Formula, Space group, Case, Functional, Remark, Result
Al₂CS, "R3m, no. 160", -, PBE, doubtful, direction-averaged hole mass mh (harmonic mean) 0.485 mₑ
GaAl₃AsSb₃, "R3m, no. 160", -, PET-OMat-S (machine-learned potential), without LO-TO splitting, top zone-centre optical mode 347 cm^-1
InGaN₂(100) surface, "Pmn2₁, no. 31", 6.8 Å film, PBE, -, E_vac − E_CBM 4.63 eV
Li₂GaPTe, -, "(110) film, about 10 Å thick (on the ordered crystal's own axes), with Ag for the outermost Li", PBE, -, ⟨dNN⟩ 2.556 angstrom; distance between the outermost atomic planes 7.868 angstrom; separation between a replacement atom and the closest atom in the rest of the thin film 2.468 angstrom
IrBi₂(010) surface, "P2₁/c, no. 14", 3.4 Å film, r2SCAN+SOC, -, workfunction 4.20 eV
SnGeSi₄O₁₂, "C2, no. 5", -, TPSS, doubtful: it includes the strain energy of another functional's geometry, formation energy from the elements -2.40 eV per atom
ScSi₂TaO₈, "I4̄m2, no. 119", "neutral O-site vacancy (site 2 of 2), 36-atom cell", PBE, -, maximum change in position of a host atom 0.224 angstrom
Li2AgPb, F-43m, "(110) surface, 9.4 Å film", PBEsol, -, ⟨dNN⟩ 2.761 angstrom; film thickness (nucleus to nucleus) 7.767 angstrom; shortest interatomic distance 2.712 angstrom
Pb₆S₅Se(100) surface, "C2/m, no. 12", 18.9 Å film, PBE, -, ionization potential 4.14 eV
titanium arsenide (TiAs), "P6₃/mmc, no. 194", -, PBE, -, average DOS within approximately ±0.2 eV of the Fermi level 0.471 states/eV per atom
Cd₂SeTe(112̄0) surface, "R3m, no. 160", 6.7 Å film, HSE06@PBE, -, E_vac − E_CBM 3.70 eV
hafnium silicate (HfSiO₄), "Cmmm, no. 65", "(010)-oriented surface, 13.1 Å film", PBE, -, specific surface energy 1.14 J/m^2
GeSiO4, P-421m, "(100) surface, 6.5 Å film", PBEsol, -, specific surface energy 1.16 J/m^2
α-cristobalite silica, "P4₁2₁2, no. 92", "neutral Si-site vacancy, 24-atom cell, O-rich", PBE+D4, doubtful: it includes the strain energy of another functional's geometry, ΔEf 7.07 eV
Ge₄S₂SeTe, "Cm, no. 8", -, PBEsol, -, formation energy from the elements -0.21 eV per atom
Si₃C₂Ge(100) surface, "Imm2, no. 44", 8.0 Å film, PBEsol, -, specific surface energy 1.61 J/m^2
InGa₃N₄, "Pm3̄m, no. 221", -, LDA, doubtful, average DOS within approximately ±0.4 eV of the Fermi level 0.077 states/eV per atom
NaSbO2, C2/c, -, PBE, -, mass density 4.539 g cm⁻³; ⟨dNN⟩ 2.085 angstrom; lattice parameter along the a axis 7.552 angstrom; lattice parameter b 7.776 angstrom; lattice parameter c 5.628 angstrom; interaxial angle β in the conventional cell 128.5 degrees
TaWMo₂S₈, "Pmm2, no. 25", "neutral W on the S site (next to 1 Mo and 2 W), 24-atom cell, from the pure elements", LDA, doubtful: it includes the strain energy of another functional's geometry, ΔEf 5.10 eV
RbKBa₆, "P6̄m2, no. 187", "neutral Ba-site vacancy (site 2 of 2), 24-atom cell", PBEsol, -, average DOS within approximately ±0.4 eV of the Fermi level 1.633 states/eV per atom
MgCdSe₂(112̄0) surface, "R3m, no. 160", 6.4 Å film, MACE-MPA-0+D3(BJ) (machine-learned potential), -, specific surface energy 0.56 J/m^2
TiPdAlAs(100) surface, "Pmn2₁, no. 31", 3.6 Å film, PBE, -, E_vac − E_CBM 4.22 eV
MgCuAl2, -, "(001) film, about 11 Å thick, with Tl for the outermost Al", PBEsol, -, ⟨dNN⟩ 2.598 angstrom; distance between the outermost atomic planes 10.84 angstrom; separation between a replacement atom and the closest atom in the rest of the thin film 2.862 angstrom
niobium diselenide (NbSe₂), "P6₃/mmc, no. 194", "neutral Se-site vacancy, 24-atom cell, Nb-rich", PBE+D3(BJ), -, ΔEf 1.25 eV
In₃Al₂As₂Sb₃(100) surface, "Imm2, no. 44", 4.4 Å film, PBE, -, ⟨dNN⟩ 2.631 angstrom; film thickness (nucleus to nucleus) 3.277 angstrom; shortest interatomic distance 2.415 angstrom
delafossite PdCoO2, R-3m, -, PBEsol, -, volume per atom 10.1 Å³ per atom
zinc-blende niobium nitride(110) surface, "F4̄3m, no. 216", 11.8 Å film, r2SCAN, -, average DOS within approximately ±0.2 eV of the Fermi level 0.489 states/eV per atom
GaVC₂, "P3m1, no. 156", "Ge at the Ga position (4-fold site), 1 in 8", LDA, doubtful: it includes the strain energy of another functional's geometry, substitutional energy -0.52 eV
La2TiMoN4, P-6m2, "neutral C interstitial, 32-atom cell, from the pure elements", SevenNet-0 (machine-learned potential), -, ΔEf 1.74 eV
Sn₂Ge₂Te₅Se₃, -, sheet, PBEsol, -, average DOS within approximately ±0.4 eV of the Fermi level 0.485 states/eV per atom; alloy formation energy referenced to the corresponding SnGeSe₄ and SnGeTe₄ sheets 23.18 meV per atom
HfMoN₂, "P6̄m2, no. 187", "neutral Mo-site vacancy, 36-atom cell, from the pure elements", PBEsol, -, ΔEf -0.45 eV
Sn₂Si₃GeC₄, "P3m1, no. 156", -, SevenNet-0 (machine-learned potential), -, bulk modulus K 103 GPa